* CsCl-type RuAl: PBEsol+DMFT largest screened d-shell local moment in the paramagnetic phase 0.140 Bohr magnetons, max. d-shell μ_inst 1.408 Bohr magnetons, mass enhancement m*/m 1.198
* ilmenite (TiFeO3): PBEsol+DMFT largest screened d-shell local moment in the paramagnetic phase 3.812 Bohr magnetons, max. d-shell μ_inst 3.842 Bohr magnetons
* CaNi4O8 (space group #166), biaxial ε_∥ = +0.5%, (0001) plane: PBEsol+DMFT largest screened d-shell local moment in the paramagnetic phase 1.773 Bohr magnetons, max. d-shell μ_inst 1.841 Bohr magnetons
* TiZn5 (space group #65), constrained to the HfZn5 lattice: PBEsol+DMFT largest screened d-shell local moment in the paramagnetic phase 0.460 Bohr magnetons, max. d-shell μ_inst 1.835 Bohr magnetons, mass enhancement m*/m 1.310